{"compound": "non-crystalline GeO2", "system": "reaction Ge-O + H2 → Ge-H + H-O of one molecule with one Ge-O bond, in the cleavage product of an individual 1.77 Å Ge–O bond chosen for a low-lying transition state, target Ge bearing 4 O, departing O shared by 2 Ge, bridging angle 116°", "method": "r2SCAN+rVV10", "remark": "a learned potential made the glass; reducing the cations instead may be far more favourable", "distance from the attacked Ge to the leaving O [Å]": 2.99, "distance from the attacked Ge to the molecule's attacking H [Å]": 1.50, "distance from the molecule's attacking H to the transferred H [Å]": 3.03, "distance from the leaving O to the transferred H [Å]": 0.97}